Calculated properties

TPSS run on Ge3 Si1 (space group Pmn21, no. 31), substitutional indium impurity at the silicon site (InSi), 1 in every 8 substituted (remark: doubtful: it includes the strain energy of another functional's geometry) finished: substitution energy = 0.7 eV
PBEsol run on Co1 La1 O3 (space group R-3c, no. 167), substitutional tin impurity at the cobalt site (SnCo), 1 in every 8 substituted finished: lattice parameter a = 5.462 Å, c-axis lattice parameter = 13.09 Å, average distance from the dopant site to its 6 nearest neighbors = 2.035 Å, volumetric strain based on volume per atom = 4.376 %
PBEsol run on Ge1 Mg2 O4 (space group I-42d, no. 122) finished: lattice parameter a = 7.106 Å, c-axis lattice parameter = 6.697 Å, mass per unit volume = 3.638 g/cm3, nearest-neighbor distance averaged over all atoms = 1.825 Å, avg. distance from Ge to its 4 NNs = 1.767 Å [experiment: Ge1 Mg2 O4 (olivine, Pnma): density 4.04 g/cm³]
r2SCAN run on Br1 Cd1 Cl5 Cs2 Pb1 (space group Pmmm, no. 47) finished: avg. distance from Cl to its 2 NNs = 2.750 Å
PET-OMat-S (machine-learned potential) run on Sc3TiN4 (space group Pm-3m) finished: E_f = -1.9 eV atom⁻¹
r2SCAN run on GaAl3Sb2As2 (space group Pm), neutral Sb vacancy (site 1 of 2), 32-atom cell finished: net spin magnetic moment per cell = 0.999 Bohr magnetons, largest single-site spin moment (m_max) = 0.207 Bohr magnetons
PET-OMat-S (machine-learned potential) run on Fe1 N1 (space group I-4m2, no. 119), neutral interstitial boron (B_i), in-plane strain: +2.4% biaxial, plane: (001), cell size: 32 atoms, μ_Fe at the Fe-rich limit finished: formation energy = 0.8 eV
PBE+D3(BJ) run on As2 Se3 (space group R-3m, no. 166), free-standing 2D crystal, 1L nanosheet finished: nearest-neighbor distance averaged over all atoms = 2.654 Å, vertical distance between the top and bottom atoms = 6.450 Å, lattice parameter a = 3.753 Å